First-principles data

[r2SCAN+rVV10] NiTa2Se6 in C2/m: avg. NN distance at the Ta site (7 neighbors) = 2.627 Å